Computed values

| Compound | System | Method | Length of the defect's Al-O bond [Å] |
|---|---|---|---|
| sinoite (Si2N2O) | (Al_Si–Al_Si) defect complex, charge 0, C1 symmetry | PBEsol at r²SCAN's lattice | 1.707 |